| crystal | case | theory | remark | result |
|---|---|---|---|---|
| substitutional nitrogen impurity (N_O) in low-density (5.53 g cm⁻³) amorphous InGaZnO$_4$ | O site with original O–In bond lengths of 2.13, 2.16, 2.22 and 2.34 Å, E$_F$ at the CBM, referenced to ½N$_2$ and ½O$_2$ | DD-PBE0 | a learned potential made the glass; not checked against measurements, and a related check on crystals missed; a single hole may be bound too weakly; one site in one model | energy required to form the defect in charge state 0 4.76 eV |
| SiH(NMe2)3 adsorbed on Si(111), with one CH3 on each top Si atom | undissociated, 0.87 molecules/nm² | r2SCAN+rVV10 | - | Bader net charge on the adsorbed molecule or its fragments 0.00 e; adsorbate-induced shift of the vacuum level -0.22 eV |
| β-Si$_3$N$_4$(0001), surface coverage 6.0 NH$_2$ nm⁻² and 6.0 NH nm⁻² | reaction N-H* + SiMe3(NEt2) → N-SiMe3* + HNEt2 (first ligand exchange), 1.50 nm² simulation cell | r2SCAN+rVV10 | not checked against measurements; includes a rearrangement after desorption; the by-product is still bonded | E$_{des}$ (product) -1.47 eV |
| monoclinic (P21/c) ZrO2 with Ba on 3.12% of the cation sites and Ta on 6.25% of the cation sites | stress-free, one quasi-random Zr29Ta2BaO64 cell | r2SCAN+rVV10 | not checked against measurements | B$_{VRH}$ 162 GPa; shear modulus G (VRH) 90 GPa |